crystal, symmetry, theory, remark, energy of mixing from La2ZrRuAs2O2 and La2HfRuAs2O2 in the P-4m2 structure [meV/atom]
ordered La₂Hf₀.₅Zr₀.₅RuAs₂O₂, No. 121, optB88-vdW, doubtful: it includes the strain energy of another functional's geometry, -0.090